DFT results

amorphous Ga-Zn oxide (Ga:Zn = 5:1), O atom (neighbours Ga at 1.86 Å (which has 4 O), Ga at 1.99 Å (3 O), Ga at 2.15 Å (5 O), Ga at 2.20 Å (5 O); 3.99 Å from the defect) at an O vacancy holding one H (charge 0; as H on metal; the missing O was bonded to 2 Ga and 1 Zn; nearest metals Ga at 1.6 Å, Zn at 2.1 Å, Ga at 2.8 Å, Ga at 3.1 Å and Ga at 3.2 Å) by HSE06 on r2SCAN geometries (remark: not checked against measurements; a learned potential made the glass; this form is never the stable one in HSE06) => isotropic ¹⁷O hyperfine coupling -88.0 MHz, principal ¹⁷O hyperfine value (smallest in size) -78.0 MHz, principal ¹⁷O hyperfine value (middle in size) -78.0 MHz, principal ¹⁷O hyperfine value (largest in size) -108 MHz